compound  symmetry  case  theory  remark  result  measured
Lu4O3S3  Pm, no. 6  -  r2SCAN meta-GGA  doubtful: it includes the strain energy of another functional's geometry  energy of formation -3.0 eV/atom  -
(010)-oriented ZrHfSi2 surface  P21/m, no. 11  5.7 Å film  DFT (PBE)  -  density of states within about 0.2 eV of the Fermi level 0.403 states/eV per atom  -
alpha-quartz SiO2  -  -  DFT (PBEsol)  doubtful: it includes the strain energy of another functional's geometry  energy of formation -2.8 eV/atom  formation enthalpy = -217 kcal/mol (α-quartz)
Ni2GeSi  Pmc21, no. 26  -  DFT (PBEsol)  -  lattice constant a 3.424 Å; lattice constant b 5.626 Å; lattice constant c 5.178 Å; density 7.262 g/cm³; mean distance to the nearest neighbour 2.292 Å; shortest distance between two atoms 2.268 Å  -
(010)-oriented NiFeB2 surface  Pmn21, no. 31  5.1 Å film  DFT (PBE)  doubtful  density of states within about 0.2 eV of the Fermi level 0.789 states/eV per atom  -
IrPt4  I4/m  (001) surface, 3.9 Å film  DFT (PBEsol)  -  density of states within about 0.2 eV of the Fermi level 1.552 states/eV per atom  -
(11-20)-oriented alpha-NaFeO2-type BiKS2 surface  -  8.2 Å film  r2SCAN meta-GGA  -  ionization energy 4.6 eV  -
In3GaSe4  P3m1  neutral Ga vacancy, 32-atom cell, from the pure elements  PBE+D3(BJ)  -  defect formation energy 2.1 eV  -
(001)-oriented rutile HfO2 surface  P42/mnm, no. 136  6.4 Å film  DFT-LDA  doubtful: it includes the strain energy of another functional's geometry  surface energy 2.0 J/m2  -
6H-CdI2  P-3m1, no. 164  2D sheet, 2 layers  revPBE+D3(BJ)  -  electron affinity 3.6 eV  -
SrGa2Al2  Imm2  (010) surface, 4.5 Å film  DFT (PBEsol)  -  surface energy 0.9 J/m2  -
(11-20)-oriented BiNaS2 surface  R-3m, no. 166  8.0 Å film  MACE-MPA-0+D3(BJ) (machine-learned potential)  -  surface energy 0.6 J/m2  -
(100)-oriented AlPO4 surface  I-4, no. 82  10.1 Å film  HSE06@PBE  -  ionization energy 9.7 eV  -
GaInSSe  P63mc, no. 186  2D sheet, 4 layers  r2SCAN+D3(BJ)  doubtful  ionization energy 5.7 eV  -
(11-20)-oriented SnCdSb2 surface  R3m, no. 160  9.4 Å film  DFT (PBE)  doubtful: the gap is so narrow that the bands may be crossed or inverted  calculated band gap 0.1 eV  -
(110)-oriented Cu2AgWTi surface  I4mm, no. 107  7.7 Å film  DFT (PBEsol)  -  density of states within about 0.2 eV of the Fermi level 0.947 states/eV per atom  -